Tl3SbO3 in P2_1/c was studied in r2SCAN+rVV10, where its density equals 8.08 g/cc, its energy relative to competing phases equals 38 meV per atom and its atomisation energy per atom equals 3.61 eV/atom.

BaCu2Te2 in Pnma was studied in DFT (r2SCAN), where its density equals 6.67 g/cc, its energy relative to competing phases equals 28 meV per atom and its atomisation energy per atom equals 3.74 eV/atom.

Cs2RbBiF6 in P2_1/c was studied in DFT (r2SCAN), where its density equals 4.81 g/cc, its energy relative to competing phases equals -5 meV per atom and its atomisation energy per atom equals 3.81 eV/atom.

Within r2SCAN+rVV10, alpha-Hg3S2Cl2 is found to have a density of 6.85 g/cc, an energy relative to competing phases of -62 meV per atom and an atomisation energy per atom of 2.13 eV/atom. Measurements on it find a density of 6.827 g/cm³ (corderoite, from X-ray cell).

CdPbSb2P12 in Pnma was studied in DFT (r2SCAN), where its density equals 3.98 g/cc, its energy relative to competing phases equals 69 meV per atom and its atomisation energy per atom equals 3.12 eV/atom.

Ti2Pt2In in P4/mbm was studied in DFT (r2SCAN), where its density equals 11.67 g/cc, its energy relative to competing phases equals 14 meV per atom, its atomisation energy per atom equals 5.48 eV/atom and its density of states at the Fermi energy equals 0.64 per eV per atom.

BaCaPb in Pnma was studied in DFT (r2SCAN), where its density equals 5.47 g/cc, its energy relative to competing phases equals -54 meV per atom and its atomisation energy per atom equals 3.10 eV/atom.

Within DFT (r2SCAN), Ni2PdSb3Te in P3m1 is found to have a density of 8.34 g/cc, an energy relative to competing phases of 47 meV per atom, an atomisation energy per atom of 3.59 eV/atom and a density of states at the Fermi energy of 0.49 per eV per atom.